Simulation summary

With rVV10, we obtain for NbWMoS$_{6}$ (space group Cm, #8) a formation energy of -1.01 eV/atom.

Calculations on InAlS2 (space group C2/c) with DFT (PBEsol) yield a bulk modulus of 24 GPa.

With r2SCAN-L, we obtain for InPd$_{5}$As (space group P4/mmm, #123) a density of states within about 0.2 eV of the Fermi level of 0.175 states/eV per atom.

Calculations on Zn2SnSiAs4 (space group I-42m) (at 0.5 GPa) with r2SCAN meta-GGA yield a volume of 23.1 Å³/atom.

Calculations on Ga$_{2}$Se$_{2}$Te (space group R-3m, #166) (in the Sb$_{2}$Se$_{2}$Te lattice) with sX-LDA yield a computed band gap of 0.00 eV.

With r2SCAN meta-GGA, we obtain for Cs$_{3}$PS$_{3}$ (space group R3m, #160) (-1.5% axial strain in the [1-100] direction) (remark: without LO-TO splitting) a highest zone-center phonon of 447 cm-1.

Calculations on Si$_{2}$N$_{2}$O (disilicon dinitride oxide) (space group Cmc2$_{1}$, #36) (-1% axial strain in the [001] direction) with DFT (PBEsol) yield an energy relative to the unstrained cell of 1.197 meV/atom and a uniaxial stress, positive in tension of -2.979 GPa.

With r2SCAN meta-GGA, we obtain for Sr$_{2}$Bi$_{2}$O$_{7}$ (space group Imma, #74) (-1.6% axial strain in the [001] direction) a volume of 15.0 Å³/atom.

With optB88-vdW, we obtain for InMg$_{5}$ (space group P4/mmm, #123) a computed band gap of 0.00 eV.

Calculations on PNO (space group Cc, #9) with vdW-DF3-opt1 yield a computed smallest direct gap of 5.654 eV.

With rev-vdW-DF2, we obtain for CsAgC2 (space group P4/mmm) an elastic constant C33 of 227.7 GPa, an elastic constant C44 of 1.23 GPa and a Poisson's ratio (Hill average) of 0.302.

With r2SCAN meta-GGA, we obtain for AgPdSn (space group Amm2) (on the lattice of AgInSn) a mean distance to the nearest neighbour of 2.752 Å and a mean distance from the Pd site to its 11 nearest neighbours of 3.097 Å.

Calculations on HInS2 (space group R3m) with r2SCAN meta-GGA yield a volume of 21.2 Å³/atom.

With PET-OMat-S (machine-learned potential), we obtain for hexagonal NbNaTe2 (space group P-6m2, no. 187) a shear modulus (Hill average) of 21.72 GPa, a Young's modulus (Hill average) of 56.26 GPa, an elastic constant C11 of 91.03 GPa, an elastic constant C12 of 33.77 GPa, an elastic constant C13 of 22.00 GPa and an elastic constant C33 of 77.42 GPa.

With GW (G₀W₀@HSE06), we obtain for ordered In$_{0.6}$Ga$_{0.4}$P$_{0.4}$Sb$_{0.6}$ (space group C2, #5) (under biaxial strain of -1.6% in the (010) plane) a computed smallest direct gap of 1.030 eV.

With r2SCAN meta-GGA, we obtain for Ag8Ge (space group I4/mmm) a volume of 17.3 Å³/atom.

Calculations on KLu$_{2}$TaO$_{6}$ (space group C2/m, #12) with DFT (PBEsol) yield a mean electronic relative permittivity of 4.111 and a long-wavelength refractive index (mean over directions) of 2.027.

Calculations on TiCo$_{3}$Ga$_{4}$ (space group P4/mmm, #123) with r2SCAN meta-GGA yield a computed band gap of 0.00 eV.

With r2SCAN+rVV10, we obtain for MgTa$_{2}$O$_{5}$ (space group Cmcm, #63) (remark: doubtful: it includes the strain energy of another functional's geometry) a formation energy of -2.67 eV/atom.

With DFT-LDA, we obtain for NiCdGa (space group Amm2) a density of states within about 0.2 eV of the Fermi level of 0.422 states/eV per atom.

Calculations on KBiS$_{2}$ (potassium bismuth disulfide) (space group P-3m1, #164) with PET-OMat-S+D3(BJ) (machine-learned potential) yield a formation energy of -0.90 eV/atom.

With r2SCAN meta-GGA, we obtain for LaRu$_{2}$ (space group Fd-3m, #227) (in the LaCo$_{2}$ lattice) a lowest optical phonon at the zone centre (negative if imaginary) of 35.77 cm⁻¹.

With revM06, we obtain for ThSF$_{2}$ (space group Pmmn, #59) a computed smallest direct gap of 5.885 eV.

Calculations on ordered Ba$_{0.5}$Ca$_{0.5}$Te (space group R3m, #160) with MACE-MPA-0 (machine-learned potential) yield a formation energy of -1.68 eV/atom.